Computed values

Task: estimate the BLYP result for CaAl₂Se₄ (space group #66).
Answer: E_f -1.33 eV atom⁻¹

Task: estimate the PBEsol result for Mg₂CdTe₃ (space group #36).
Answer: E_f -0.68 eV atom⁻¹